Within transition-state theory on optB88-vdW//r²SCAN+rVV10, the reaction Hf(OiPr)4 → Hf(OiPr)3* + OiPr* (Hf(OiPr)4 = tetraisopropoxohafnium) at a full inhibitor layer of acetylacetone (enol) (bound by Hacac → C5H7O2* + ½ H2; 2.7 per nm²) on pristine Cu(111) (1.48 nm² periodic slab, gas held at 10 Pa) (remark: not checked against measurements; a product has no bond to the surface, and might desorb; an unconfirmed saddle; includes a rearrangement of the surface; the inhibitors move aside, over an unknown barrier; the product can fall back, so it assumes a further step that takes 1 s; with estimated vibrations) is found to have a lg(r_net / s⁻¹) per site, competing pathways excluded, T = 150 °C of 4.1, a lg(r_net / s⁻¹) per site, competing pathways excluded, T = 250 °C of 2.4 and a lg(r_net / s⁻¹) per site, competing pathways excluded, T = 350 °C of -0.5.

The reaction pyrrole → NC4H4* + H* (by N-H scission) on pristine W(110) (1.13 nm² periodic slab, gas held at 10 Pa) was studied in transition-state theory on r²SCAN+rVV10 (remark: this method missed its lab check on sticking probabilities; assumes that the H is carried off; with estimated vibrations), where its lg(r_net / s⁻¹) per site, competing pathways excluded, T = 150 °C equals 4.0, its lg(r_net / s⁻¹) per site, competing pathways excluded, T = 250 °C equals 4.4, its lg(r_net / s⁻¹) per site, competing pathways excluded, T = 350 °C equals 4.4 and its lg(r_net / s⁻¹) per site, competing pathways excluded, T = 450 °C equals 4.4.